borophosphosilicate glass with three B and two P to 14 Si (modelled as Si28B6P4O75), reaction P-O + NH3 → P-NH2 + H-O of one molecule with one P-O bond, at one 1.56 Å bond picked for a low transition state, with the attacked P bonded to 4 O, and the leaving O to 1 B and 1 P at an angle of 110° to the bond, with the molecule beside it, before it reacts by r2SCAN+rVV10 (remark: the glass is a bond-switching model; other bonds change too) -> net Bader charge of the phosphorus atom under attack 3.70 e, Bader charge q(O) of the leaving atom -1.52 e, Bader charge on the N atom of the molecule -1.27 e, QTAIM charge of the transferred H atom 0.46 e